Formula  Space group  Theory  Result  measured
Al2 La3 Si4  C2/m  DFT (r2SCAN)  DOS at the Fermi level 0.46 per eV per atom  -
Co1 P1 Ta2  Amm2  DFT (r2SCAN)  Fermi-level DOS including spin-orbit effects 0.81 per eV per atom; E_coh with spin-orbit coupling 6.36 eV atom⁻¹  -
Al1 Cu1 Tm1  P-62m  DFT (r2SCAN)  optical absorption per unit volume of a small spherical particle in water between 400 and 700 nm 16 μm²/μm³; optical absorption per unit volume of a small spherical particle in water between 700 and 1350 nm 5.7 μm²/μm³  -
C3 Mo2 V2  C2/m  DFT (r2SCAN)  formation energy from the elements -0.35 eV atom⁻¹  -
Ru1 V11  Immm  DFT (r2SCAN)  shear modulus μ 50.2 GPa; elastic modulus 139 GPa; Poisson's ratio 0.39; calculated density 6.93 g/cc; bulk modulus 208 GPa; elastic anisotropy index Aᵁ 1.0  -
gamma-manganese tetraphosphide  -  DFT (r2SCAN)  shear modulus μ 127 GPa; elastic modulus 294 GPa; Poisson's ratio 0.16; calculated density 4.10 g/cc; bulk modulus 143 GPa; elastic anisotropy index Aᵁ 0.29  MnP4 (monoclinic 8-layer (8L), C2/c): density 4.082 g/cm³ (298 K, X-ray density)
Ba3AgNbS6  R-3c  r²SCAN+rVV10  band center ε_3p − E_VBM of occupied S states -2.09 eV  -
Ge4 Nb1 V1  C2/m  DFT (r2SCAN)  Nb 4d PDOS at E_F (states/eV/Nb atom) 0.58; V 3d PDOS at E_F (states/eV/V atom) 0.92; Ge 4s PDOS at E_F (states/eV/Ge atom) 0.018; Ge 4p PDOS at E_F (states/eV/Ge atom) 0.12  -
Ga2 S1 Te3 Zn1  P1  hybrid DFT (HSE06)  computed minimum direct energy gap 2.09 eV; computed E_gap with SO coupling 1.68 eV; computed SOC-corrected minimum direct gap 1.87 eV  -
Ge1 O5 Ru1 Sr1  C2/c  DFT (r2SCAN)  formation energy from the elements -2.00 eV atom⁻¹  -
KCuTe  P63/mmc  r²SCAN+rVV10  electron DOS mass m_de 0.17 mₑ; N_c at 300 K 1.8e+18 cm⁻³; energy of the next conduction band above the lowest one 0.38 eV; m_h* 0.40 mₑ; m*_DOS,h 1.1 mₑ; valence band effective density of states N_v at 300 K 2.7e+19 cm⁻³  -
Cr2 Nb1 Ni9  P4/mmm  DFT (r2SCAN)  chromium site moment 2.75 μB  -